Simulation summary

Task: estimate the rev-vdW-DF2//r2SCAN+rVV10 result for the etch step H(g) → H (on its neighbour O), with none of the surface's bonds parted, though O-Si is stretched to 2.3 Å (the first reaction of H• near the Si-O back bond of (*O)2(*S)SiF; S in place of one of the site's O neighbours) on α-cristobalite SiO₂(101) with a single-silanol density of 4.9 × 10^14 cm⁻² (1.63 nm² surface cell) (remark: not checked against measurements).
Answer: adsorption energy of the unreacted molecule (negative = exothermic) -0.08 eV and reaction energy ΔEr from the isolated reactants to the product 0.52 eV

Q: What does rev-vdW-DF2//r2SCAN+rVV10 give for the etch step (*N)2(*NH)Si(NH2) + HF(g) → (*N)2(*NH)SiF + NH3(g) (HF replacing NH2) on a-Si₃N₄ surface model with 4.3 NH₂ sites and 4.3 NH sites per nm² (Si site with initial Si-N bond lengths of 1.71, 1.71, 1.81 and 1.85 Å, cleavage of the 1.71 Å bond, 1.16 nm² surface cell) (remark: not checked against measurements; a proton is already shared or passed in the adsorbed state; one patch of a glass that a learned potential made; one site of one small amorphous model; the surface is metastable, as it has a lower form)?
A: The adsorption energy of the pre-reaction complex (negative if exothermic) is -0.92 eV.

Task: estimate the HSE06-D3(BJ)//r2SCAN+rVV10 with a ωB97M-V cluster correction result for the etch step H(g) → H (on the site's own Ge), with the surface's Ge-Si and Ge-Cl parted, and Si-Cl formed (the first reaction of H• near the Ge-Si back bond of (*Si)GeCl3; once the site has reacted with 2 Cl2) on Si0.5Ge0.5(100)-(2×1), with one Cl on each dimer atom (at a site where one Ge atom starts bonded to Cl at 2.17, Cl at 2.17, Cl at 2.17, Si at 2.52 Å, 1.22 nm² cell) (remark: not checked against measurements; includes the strain of a crowded layer; one random arrangement of the alloy).
Answer: adsorption energy of the unreacted molecule (negative = exothermic) 0.04 eV

Task: estimate the ωB97M-V//r2SCAN+rVV10 result for the reaction O-H* + InMe3 → O-InMe2* + CH4 (first ligand exchange) on AlN(101̄0) with OH on every surface Al and H on every surface N, one per atom (0.93 nm² surface cell) (remark: not checked against measurements).
Answer: precursor-state adsorption energy before reaction (negative = bound) -0.98 eV, reaction energy after desorption of the gaseous product, relative to the separated reactants -1.78 eV, energy of reaction from isolated reactants to adsorbed products, before any product desorbs -1.94 eV and product desorption energy 0.15 eV